First-principles data

Experiment gives KVO3 (Pbcm) a bulk modulus of 84.7 GPa (single crystal, isothermal, linear P-V fit, single-crystal XRD). When KVO3 (potassium vanadium trioxide) in Pbcm, No. 57 is calculated with r²SCAN+U, the B0 is 32 GPa.
We ran r2SCAN on La4GaSi3 in Pmm2, No. 25 and found that its B0 is 64 GPa.
We ran r2SCAN on AgCdAlTe3 in Cm and found that its B0 is 44 GPa.
We ran r2SCAN on Zn2SnGeAs4 in I-4, No. 82 and found that its B0 is 66 GPa.
We ran r2SCAN on Th2SbN2 in I4/mmm, No. 139 and found that its B0 is 77 GPa.
When Ag8Au3 in C2/m is calculated with r2SCAN, the B0 is 116 GPa.
We ran r2SCAN on Fe2CrAl in F-43m and found that its B0 is 128 GPa.
When SrCo2(PO4)2 in P-3, No. 147 is calculated with r²SCAN+U, the B0 is 87 GPa.